compound  space group  system  theory  remark  result  experimental value
Ti2MoAl3  -  (100) film, about 8 Å thick (on the ordered crystal's own axes), with Si for the outermost Al  PBEsol  -  work function 3.81 eV  -
ZrNbGe2Sb2  P4mm  -  OFR2  -  density of states within about 0.4 eV of the Fermi level 0.311 states/eV per atom  -
Ta2O5  Cmmm  -  B3LYP  -  theoretical widest gap near the Fermi level 3.921 eV; theoretical gap between filled and empty levels 3.921 eV  Ta2O5 (phase not stated): band gap = 3.9 eV
ordered Bi3O4I0.5Cl0.5  I4/mmm  -  r2SCAN  -  hole mass (harmonic mean over directions) 4.588 m_e; energy of mixing from Bi3O4I and Bi3O4Cl in the P4/mmm structure 6.942 meV/atom  -
Ba2Pt6BSb  R-3m  neutral Pt vacancy, 30-atom cell, from the pure elements  r2SCAN  -  formation energy 0.67 eV  -
LaIrAl2(001) slab  Cmcm  thickness t = 11.0 Å  PBEsol  -  surface energy 1.48 J/m2  -
LuB12(001) slab  Fm-3m  thickness t = 11.1 Å  HSE06  doubtful: it includes the strain energy of another functional's geometry  surface energy 4.16 J/m2  -
Ca2Pd3Sb  P63/mmc  (10-10) surface, 9.7 Å film  PBEsol  -  surface energy 1.11 J/m2  -